DFT results

Zr₂N₂ClBr in Pmm2, no. 25 / PBEsol0 / calculated direct gap Eg,dir 3.534 eV
indium gallium oxide (InGaO₃) in I4/mcm, no. 140, P = 9 GPa / DFT-PBEsol / calculated direct gap Eg,dir 0.553 eV [expt.: InGaO3 (β-Ga2O3 type, C2/m) at ambient pressure: band gap = 3.3 eV (approximate)]